First-principles data

Formula  Space group  System  Theory  Remark  Result
Ni$_{7}$CoSi$_{2}$Ge$_{2}$  Pm  Al incorporated on the Ni sublattice (Al$_{Ni}$) (next to 1 Co, 1 Ge, 7 Ni and 4 Si), site fraction 1/14  HSE  -  density of states within about 0.4 eV of the Fermi energy 0.285 states/eV per atom
Ba6SrCa5Mg4  C2/m  -  r²SCAN  -  volumetric mass density 2.733 g/cc; average nearest-neighbor distance 3.702 Å; cell parameter a 8.319 Å; cell parameter along the b axis 21.23 Å; lattice constant c 8.318 Å; ∠(a, c) of the conventional cell 90.17 deg
MgHfZn2  Fm-3m  (110) surface, 4.6 Å film  r²SCAN+SOC  -  surface energy γ 1.22 J/m2
ZrBa$_{2}$S$_{2}$Te$_{2}$  I4/mmm  neutral Te interstitial (Te$_{i}$), 35-site supercell, all Δμ = 0 relative to the elemental phases  MS1  doubtful: it includes the strain energy of another functional's geometry  formation enthalpy 1.54 eV
Al$_{3}$AuCa$_{3}$Ge$_{2}$  P31m  neutral Al vacancy (V$_{Al}$), 27-atom supercell  r²SCAN  -  average nearest-neighbor outward relaxation at the defect site -0.003 Å; maximum atomic displacement in the host lattice 0.178 Å
TiNbVIr  F-43m  (110) surface, 6.5 Å film  GGA-PBEsol  -  electron work function 4.51 eV
Ga$_{2}$InN$_{2}$As(010) surface  Imm2  5.4 Å slab  GGA-PBEsol  -  electron work function 4.21 eV
Al$_{3}$CrLa$_{3}$Ge$_{2}$(10-10) surface  P-62m  18.6 Å slab  r²SCAN  -  density of states within about 0.2 eV of the Fermi energy 0.325 states/eV per atom; spin polarization near E$_{F}$ -14.35 %; largest local spin magnetic moment μ$_{spin}$ 3.568 μB
Pt$_{8}$Ir  I4/mmm  -  OFR2  doubtful: it includes the strain energy of another functional's geometry  formation energy 0.04 eV/atom
CuPd$_{5}$Mg$_{4}$  P4/mmm  Au incorporated on the Pd sublattice (Au$_{Pd}$) (next to 4 Cu, 4 Mg and 6 Pd), site fraction 1/20  vdW-DF2  -  substitution energy E$_{sub}$ 0.30 eV
AgCu$_{7}$Sr$_{2}$As$_{4}$  C2/m  dopants close together  HSE  doubtful: it includes the strain energy of another functional's geometry  E$_{int}$ of the pair (< 0 for attraction) 0.052 eV
Ga$_{3}$CuEu(100) surface  I4mm  6.3 Å slab  HSE  not the ground state  net spin moment 1.41 μB per atom
ordered Hf$_{0.75}$Zr$_{0.25}$S$_{1.75}$Te$_{0.25}$  P3m1  Bi incorporated on the Zr sublattice (Bi$_{Zr}$), site fraction 1/4  r²SCAN+D3(BJ)  -  density of states within about 0.4 eV of the Fermi energy 0.127 states/eV per atom
TeAsCl  -  neutral Cl vacancy (V$_{Cl}$) in a sheet, 36-atom supercell  WC  -  total magnetization of the cell 0.995 μB; largest local spin magnetic moment μ$_{spin}$ 0.062 μB
PdMoTi$_{2}$(110) surface  Fm-3m  8.8 Å slab  r²SCAN+SOC  -  density of states within about 0.2 eV of the Fermi energy 0.743 states/eV per atom
Ca2AuO2Br  R-3m  (11-20) surface, 5.7 Å film  GGA-PBEsol  -  ionization energy 4.09 eV